Pt interstitial in a-Pd78Cu6Si16, initial guess: largest voids, structure relaxed, mean across sites; DFT-r2SCAN (remark: this method missed its lab check; a learned potential made the glass; other atoms move most in some hops; single hops understate the barrier to diffusion); lowest single-hop migration barrier: 0.77 eV
H-passivated AlN(0001), except at the reaction site, reaction GaCH3(g) + NH2* → NH(GaH(CH3))* (insertion in a surface bond) at a surface Al atom, H-covered to 0.75 monolayer, next to an H-covered Al, 1.00 nm² periodic surface cell; r2SCAN+rVV10 (remark: not checked against measurements; an electron probably moves on adsorption; the surface has already gained unpaired spins; the surface rearranged as it relaxed); binding energy before reaction (negative if bound): -1.22 eV
3C-SiC (F-43m) with Bi on 3.7% of the Si sites (1.8×10²¹ cm⁻³), periodic array of neutral dopants, at the undoped r2SCAN lattice, no spin-orbit coupling; DFT-r2SCAN (remark: not checked against measurements); electron Fermi energy (EF − Ec) with the donors replaced by host atoms and their electrons compensated by jellium: 0.712 eV
Si3N4 on the polar faces of Al0.25Ga0.75N, N atom (bonded to 1 N at 1.61 Å and 3 Si at 1.74 to 1.99 Å; 1.6 Å from the defect's centre; 4.7 Å into the amorphous Si3N4 from the interface at the metal face (0001) of Al0.25Ga0.75N) at an N dangling bond (backed by two Si) (charge +1; 3.5 Å into the amorphous Si3N4 from the interface at the metal face (0001) of Al0.25Ga0.75N) in a stack; HSE06 ΔSCF (remark: atoms' shifts narrowly missed their lab check; one small model of the interface); N 1s chemical shift relative to the same atom in the absence of the defect: 2.87 eV
low-density amorphous structure of InGaZnO4 at 5.53 grams per cubic centimetre, O atom (bonded to 2 In and 1 Zn at 1.94 to 2.11 Å), undefected host, quenched structure no. 7; HSE06 on r2SCAN geometries (remark: such values missed their lab check; a learned potential made the glass; the sign means little, as η is near 1); ¹⁷O quadrupole coupling constant (C_Q): -3.42 MHz
SiClF3* on Si-terminated Mo3Si(110); detailed balance with unit sticking on r2SCAN+rVV10//rev-vdW-DF2 (remark: the same calculation in rev-vdW-DF2 missed its lab check on binding energies); log10(k_des/s⁻¹) at 200 °C: 12.7; log10(k_des/s⁻¹) at 300 °C: 13.1; log10(k_des/s⁻¹) at 400 °C: 13.4
β-Si3N4, Cr-on-Si substitution, total spin moment of 2 μB in the 0 charge state and 3 μB in the -1 charge state; DFT-r2SCAN (remark: such barriers missed their lab check, and real ones can be far lower); activation barrier for capture of an electron at charge 0, Marcus model: 1.15 eV; classical thermal barrier for hole capture from the 1D configuration-coordinate model, starting charge state -1: 0.75 eV; Marcus barrier for hole capture in charge state -1: 0.69 eV
the gas-phase dissociative ionization e⁻ + Te(SiMe3)Cl → TeCl + SiMe3⁺ + 2 e⁻; r2SCAN-D4//ωB97X-D3(BJ) (remark: not checked against measurements); thermochemical threshold at 0 K: 9.01 eV
clean (110)-oriented RuAl surface, surface Al atom (bonded to 6 Ru and Al, and to O of the adsorbate; 0.1 Å above the adsorbate-free surface's top heavy atom; one of 2 alike) beside intact adsorbed Si(OEt)4, adsorbate coverage of 1.00 per nm²; r2SCAN+rVV10 (remark: at best metastable, as a reacted form is lower); shortest Al–Ru bond length: 2.59 angstrom; longest Al–Ru bond length: 2.66 angstrom; bond length d(Al-Al): 2.94 angstrom; interatomic distance of the Al-O bond (substrate to adsorbate): 1.89 angstrom
the gas-phase dissociative ionization e⁻ + Co(CO)(NO)(PF3) → Co(CO)(PF3) + NO⁺ + 2 e⁻; r2SCAN-D4//ωB97X-D3(BJ) (remark: not checked against measurements; the double hybrid and the other functionals disagree); thermochemical threshold at 0 K: 12.26 eV
the reaction (Cp)* + O* → cyclo[CCHCHCHCH]* + OH* on Co(0001); harmonic transition-state theory on rev-vdW-DF2 (remark: this method missed its lab check on barriers); log10 of the site-normalized forward rate constant in s⁻¹ at unit coverages, 200 °C: -0.5; log10 of the site-normalized forward rate constant in s⁻¹ at unit coverages, 300 °C: 1.8; log10 of the site-normalized forward rate constant in s⁻¹ at unit coverages, 400 °C: 3.5; log10 of the reverse rate constant in s⁻¹ at 300 °C, per site at unit coverages: 9.4
interstitial F at the Σ5 (310)[001] symmetric tilt grain boundary in θ-CuAl2, one solute atom per 0.91 nm²; RPBE (remark: not checked against measurements); effect of solute on work of separation, per solute atom, Rice-Wang (positive = cohesion-enhancing, negative = embrittling), ground-state solute site on either fracture surface: -1.50 eV
water attack on cluster-modeled SiGe (Si(GeH3)3-GeH3) with Si-Ge bond rupture in aqueous solution, direct mechanism in pure water, no adduct, 3 extra explicit H2O; PBE0-D3(BJ)/SMD//B3LYP-D4 (remark: this method missed its lab check; rough, as its top isn't a saddle; ωB97M-V's barriers for Ge and SiGe are far above those from measured etch rates); Gibbs free energy barrier at 25 °C (largest rise from the reactants or any preceding minimum): 144.9 kJ/mol; decadic logarithm of the Eyring–Polanyi rate per bond in s⁻¹ at 25 °C in neat water: -12.6
pristine Mo(110), reaction AlMe3 → C3H8Al* + H* (by C-H scission; AlMe3 = trimethylaluminium), surface cell area 1.12 nm²; r2SCAN+rVV10; Bader charge of the reacting C atom at the transition state: -0.91 e; Bader charge of the reacting H atom at the transition state: -0.29 e
indium zinc oxide (amorphous, 1 In per 3 Zn), Zn atom (bonded to 4 O; 2.79 Å from the defect) at interstitial H (charge -1; as H on metal; nearest metals Zn at 1.7 Å, Zn at 1.7 Å, In at 2.6 Å, Zn at 2.8 Å and Zn at 3.0 Å); LAK on r2SCAN geometries (remark: such values missed their lab check; a learned potential made the glass; usually not the lowest form at this charge; includes a lasting rearrangement of the glass); ⁶⁷Zn quadrupolar coupling constant C_Q: -16.0 MHz
Pca2_1 ZrO2 (010) slab in vacuum (6 cation layers), polarization along c, HF adsorbed on both sides, 2 per side per 27 Å² surface cell; r2SCAN+rVV10 (remark: not checked against measurements; sensitive to the arrangement of H); average net cation charge from Bader analysis in cation layer 1, counted from the termination with the higher vacuum level: 2.74 e; average net cation charge from Bader analysis in cation layer 2, counted from the termination with the higher vacuum level: 2.68 e; average net cation charge from Bader analysis in cation layer 3, counted from the termination with the higher vacuum level: 2.68 e; average net cation charge from Bader analysis in cation layer 4, counted from the termination with the higher vacuum level: 2.68 e; average net cation charge from Bader analysis in cation layer 5, counted from the termination with the higher vacuum level: 2.68 e; average net cation charge from Bader analysis in cation layer 6, counted from the termination with the higher vacuum level: 2.74 e
amorphous SiO2, reaction Si-O + HCl → Si-Cl + H-O of one molecule with one Si-O bond, at one 1.62 Å bond picked as typical, with the attacked Si bonded to 4 O, and the leaving O to 2 Si at an angle of 140° to the bond, with the molecule beside it, before it reacts; r2SCAN+rVV10 (remark: a learned potential made the glass); q_Bader(attacked Si): 3.26 e; q_Bader(leaving O): -1.63 e; QTAIM charge of the molecule's Cl atom: -0.32 e; partial charge (Bader) on the transferred H: 0.32 e
ZnO (P63mc) with F on 2.08% of the O sites (8.8×10²⁰ cm⁻³), periodic array of neutral dopants, at the undoped r2SCAN lattice, no spin-orbit coupling; TASK on r2SCAN geometries (remark: not checked against measurements); shift of the valence band maximum on doping, referenced to the host atomic cores: -0.018 eV; retained spectral weight at the valence band maximum (VBM): 94 %; fraction of the valence band edge state on fluorine: 0.1 %; host-core-aligned shift of the conduction band minimum (CBM) with doping: -0.085 eV; CBM spectral weight: 99 %; CBM weight on F: 0.5 %
the aqueous equilibrium [Zr(OH)4(H2O)2] + NH2OH ⇌ [Zr(NH2O)(OH)3(H2O)2] + H2O, ligand, in any protonation state: hydroxylamine; LC-ωPBE-D3(BJ)/SMD//B3LYP-D4 with no outer waters (remark: not checked against measurements, and ωB97M-V/SMD's mean absolute error on binding constants is 8.1 log units); log10(Keq) at T = 25 °C: 1.6
atomic H adsorbed on W(110), with half a layer of O in threefold hollows (2×1), 0.88 adsorbates per nm²; vdW-DF2 (remark: not checked against measurements); binding energy to the surface (negative if bound): -2.64 eV; Ead referenced to 0.5 H2: -0.19 eV
bixbyite In2O3 (space group Ia-3), Ga on In's site, S6-symmetric In site, charge +2; DFT-r2SCAN; Ga-O bond length (2 nearest O atoms): 1.88 angstrom; separation between gallium and its 3rd closest neighbouring oxygen atom: 1.91 angstrom; 4th shortest Ga–O interatomic distance: 2.07 angstrom; 5th shortest Ga–O interatomic distance: 2.10 angstrom; 6th shortest Ga–O interatomic distance: 2.43 angstrom
clean copper (100) surface, ordered monolayer of the thiol C8H18S (R-SH → RS* + ½ H2, R = octyl), 2-molecule cell, 4.51 molecules/nm²; rev-vdW-DF2 (remark: this kind of calculation missed its lab check; without the metal adatoms that real thiolates bind); adlayer thickness from the outermost atom of the uncoated surface to that of the adsorbates, disregarding hydrogen: 10.0 angstrom
gas-phase dissociation Si(nPr)Cl3 → SiCl3 + nPr; PBE0-D3(BJ)//ωB97X-D3(BJ) (remark: not checked against measurements); BDE at 0 K: 3.72 eV
gas-phase reaction IrCl3 + H2 → IrHCl2 + HCl; PBE0-D3(BJ) (remark: not checked against measurements); ΔrH(298 K): -26.4 kJ/mol; reaction entropy ΔSr (298 K, 1 bar): 22 J/(mol K)
gas-phase dissociation Ir(hfac)(CO)⁺ → Ir(hfac) + CO⁺, hfac: hexafluoroacetylacetonato; ωB97M-V//ωB97X-D3(BJ) (remark: not checked against measurements); dissociation energy at 0 K: 8.81 eV
amorphous HfO2 with 6.7 OH per nm², reaction O-H* + HfCp(NMe2)3 → O-Hf(C5H5)(NMe2)2* + HNMe2 (HfCp(NMe2)3 = (cyclopentadienyl)tris(dimethylamido)hafnium) at a full inhibitor layer of hexanethiol (bound by HexSH + OH* → C6H13S* + H2O; 4.2 per nm²), 1.19 nm² cell, gas at 10 Pa; transition-state theory on ωB97M-V//r2SCAN+rVV10 (remark: not checked against measurements; from a constrained structure, not a true saddle; one patch of a glass that a learned potential made; the final products' energy is unknown; with estimated vibrations); log₁₀ of the net reaction rate per surface site (s⁻¹) at 150 °C, side reactions ignored: -56.3; log₁₀ of the net reaction rate per surface site (s⁻¹) at 250 °C, side reactions ignored: -46.9; log₁₀ of the net reaction rate per surface site (s⁻¹) at 350 °C, side reactions ignored: -40.5
an O vacancy near the interface of amorphous HfO2 on amorphous InGaZnO4, 2.7 Å into the amorphous InGaZnO4 from interface 1, at a site bonded to 1 Ga + 1 In + 1 Zn, Fermi level at the VBM of amorphous InGaZnO4, against O2 molecules; HISS (remark: one site in one model; a lower structure may be missing; not checked against measurements); formation energy (q = +2): -3.41 eV
MgO, Zr-on-Mg substitution, 1×10²⁰ cm⁻³ of defects in the +2 charge state, neglecting phonon-carrier scattering; HSE06 (partly with r2SCAN force constants) + T-matrix and Boltzmann transport (remark: the same calculation in r2SCAN missed its lab check on dopants that give free carriers; the defect's scattering is probably a little low); average phonon-defect scattering rate at 2 THz due to force-constant changes only: 0.083 ns⁻¹; average phonon-defect scattering rate at 3 THz due to force-constant changes only: 0.65 ns⁻¹; average phonon-defect scattering rate at 4 THz due to force-constant changes only: 2.2 ns⁻¹; average phonon-defect scattering rate at 6 THz due to force-constant changes only: 12 ns⁻¹; average phonon-defect scattering rate at 8 THz due to force-constant changes only: 95 ns⁻¹; average phonon-defect scattering rate at 12 THz due to force-constant changes only: 200 ns⁻¹
indium zinc oxide (amorphous, 1 In per 2 Zn), O atom (bonded to 4 Zn; 2.91 Å from the defect) at interstitial H (charge +1; as a hydroxyl; nearest metals Zn at 2.5 Å, Zn at 2.6 Å, In at 2.6 Å, In at 2.6 Å and Zn at 2.8 Å); DFT-r2SCAN (remark: not checked against measurements; a learned potential made the glass; without the cell's charged background, about 0.2 eV higher per unit of positive charge; with the core hole its sign may differ); O 1s binding energy shift in the initial-state approximation, relative to the O mean in the pristine film: 0.53 eV; initial-state oxygen 1s core-electron binding energy minus that of the same atom without the defect: 0.14 eV
rearranged form of amorphous Al2O3 with OH, after replacing 1.8 OH per nm² by Cl, reaction OH(surface) + HCl(g) → Cl(surface) + H2O(g), 1.11 nm² cell; rev-vdW-DF2//r2SCAN+rVV10 (remark: not checked against measurements; a rebuilt layer, which a real surface needn't reach; one patch of a glass that a learned potential made); ΔEr averaged over coverage from 0 to this value: -0.07 eV; average ΔE of reaction over the coverage range from 0.9 per nm² to the present coverage: 0.20 eV
Pd5B2 (space group No. 15); r2SCAN+rVV10//rev-vdW-DF2 (remark: not checked against measurements; counts from a falsely ferromagnetic state of an element); harmonic formation enthalpy at 298 K: -0.279 eV atom⁻¹
4H-SiC, O in an interstitial position complexed with a F-on-C substitution, lowest-energy structure taken separately for each charge; DFT-HSE06 (remark: not checked against measurements); P_min (q = +1, EF at VBM), lowest principal value of the elastic dipole tensor Pij (P > 0 for expansion): 6.5 eV; median eigenvalue of Pij for q = +1 and EF = Ev (positive = lattice expansion): 10.0 eV; most positive principal value of the elastic dipole tensor for charge state +1, Fermi level pinned at the VBM (positive for an expansive defect): 25.0 eV